Calculated properties

tetragonal AgBa2InO4 (P4/mmm); r2SCAN; E_form -2.06 eV/atom
trigonal HgAs2O6 (P-31m); PBE; E_form -0.98 eV/atom
trigonal SrMn2NiP2 (P-3m1); r2SCAN; E_form -0.69 eV/atom
monoclinic LiAg3Bi2O6 (C2); r2SCAN; E_form -0.88 eV/atom